compound	space group	case	theory	remark	quadrupole coupling eQVzz/h of ⁷⁵As [MHz]	field-gradient asymmetry η	net spin on the atom (in its Voronoi cell) [electrons]	net s spin on the atom (in its PAW sphere) [electrons]	net p spin on the atom (in its PAW sphere) [electrons]
zinc-blende gallium arsenide	F-43m	B–vacancy complex (B_{Ga}–V_{Ga}), charge 0, spin 3/2, about Cs symmetry, nucleus: As with 1 B at 2.13 Å and 2 Ga at 2.49 to 2.50 Å, with the most spin	HSE	the ground state is unsure	81.3	0.30	0.581	0.016	0.292